{"compound": "half-Heusler LuNiBi", "method": "r²SCAN", "remark": "signs depend on the cell's orientation", "piezoelectric stress coefficient e14 [C/m2]": 0.25}
{"compound": "Sb6O5F8", "space_group": "P1", "method": "r2SCAN+rVV10 and r2SCAN", "remark": "signs depend on the cell's orientation", "piezoelectric stress coefficient e31 [C/m2]": -0.45, "piezoelectric stress coefficient e32 [C/m2]": -0.21, "piezoelectric stress coefficient e33 [C/m2]": -1.01, "piezoelectric stress coefficient e34 [C/m2]": -0.26, "piezoelectric stress coefficient e35 [C/m2]": -0.17, "piezoelectric stress coefficient e36 [C/m2]": 0.09}
{"compound": "La3PSe6", "space_group": "Cmc2_1, #36", "method": "r2SCAN+rVV10 and r2SCAN", "remark": "signs depend on the cell's orientation", "piezoelectric stress coefficient e15 [C/m2]": -0.03, "piezoelectric stress coefficient e24 [C/m2]": 0.01, "piezoelectric stress coefficient e31 [C/m2]": -0.01, "piezoelectric stress coefficient e32 [C/m2]": -0.08, "piezoelectric stress coefficient e33 [C/m2]": 0.27}
{"compound": "Y2MgS4", "space_group": "Cmc21", "method": "r²SCAN", "remark": "signs depend on the cell's orientation", "piezoelectric stress coefficient e15 [C/m2]": -0.02, "piezoelectric stress coefficient e24 [C/m2]": 0.02, "piezoelectric stress coefficient e31 [C/m2]": -0.35, "piezoelectric stress coefficient e32 [C/m2]": -0.02, "piezoelectric stress coefficient e33 [C/m2]": -0.12}
{"compound": "YAlCO", "space_group": "P6_3mc, #186", "method": "r²SCAN", "remark": "signs depend on the cell's orientation", "piezoelectric stress coefficient e15 [C/m2]": -0.19, "piezoelectric stress coefficient e31 [C/m2]": -0.49, "piezoelectric stress coefficient e33 [C/m2]": 1.98}
{"compound": "bismuth indium sulfide (Bi3InS6)", "space_group": "R3m, #160", "method": "r2SCAN+rVV10 and r2SCAN", "remark": "signs depend on the cell's orientation", "piezoelectric stress coefficient e15 [C/m2]": -0.54, "piezoelectric stress coefficient e22 [C/m2]": 1.57, "piezoelectric stress coefficient e31 [C/m2]": -0.17, "piezoelectric stress coefficient e33 [C/m2]": -0.09}
{"compound": "GaAl2(PO4)3", "space_group": "C2, #5", "method": "r²SCAN", "remark": "signs depend on the cell's orientation", "piezoelectric stress coefficient e34 [C/m2]": -0.01, "piezoelectric stress coefficient e36 [C/m2]": 0.00}
{"compound": "Ca3ZnGe5O14", "space_group": "P321, #150", "method": "r²SCAN", "remark": "signs depend on the cell's orientation", "piezoelectric stress coefficient e11 [C/m2]": -0.11, "piezoelectric stress coefficient e14 [C/m2]": 0.13}
{"compound": "AgGaSeS", "space_group": "Cc, #9", "method": "r²SCAN", "remark": "signs depend on the cell's orientation", "piezoelectric stress coefficient e31 [C/m2]": 0.01, "piezoelectric stress coefficient e32 [C/m2]": 0.06, "piezoelectric stress coefficient e33 [C/m2]": 0.04, "piezoelectric stress coefficient e35 [C/m2]": 0.08}
{"compound": "AlB12C2", "space_group": "Cm", "method": "r2SCAN and HSE06", "remark": "signs depend on the cell's orientation", "piezoelectric stress coefficient e31 [C/m2]": 0.16, "piezoelectric stress coefficient e32 [C/m2]": -0.17, "piezoelectric stress coefficient e33 [C/m2]": -0.19, "piezoelectric stress coefficient e35 [C/m2]": 0.54}
{"compound": "Sr-åkermanite (strontium magnesium disilicate)", "space_group": "P-42_1m, #113", "method": "r²SCAN", "remark": "signs depend on the cell's orientation", "piezoelectric stress coefficient e14 [C/m2]": 0.05, "piezoelectric stress coefficient e36 [C/m2]": -0.15}
{"compound": "Ag2ScInS4", "space_group": "I-4", "method": "r²SCAN", "remark": "signs depend on the cell's orientation", "piezoelectric stress coefficient e14 [C/m2]": 0.27, "piezoelectric stress coefficient e15 [C/m2]": -0.01, "piezoelectric stress coefficient e31 [C/m2]": -0.01, "piezoelectric stress coefficient e36 [C/m2]": 0.20}